Al substituting for W at the (103)[010] symmetric tilt grain boundary in C11b WSi2, one solute atom per 1.00 nm² | GGA-PBEsol (remark: not checked against measurements) | segregation energy from a substitutional site in bulk WSi2 (negative if bound) (most stable site) -1.05 eV
cyclo[CH(SiH2)CHCHCHCH](ads) → C5H5(ads) + SiH2(ads) over Si-terminated NbSi2 (10-12) | r2SCAN+rVV10//rev-vdW-DF2 (remark: not checked against measurements) | reaction energy (each species adsorbed separately) 0.27 eV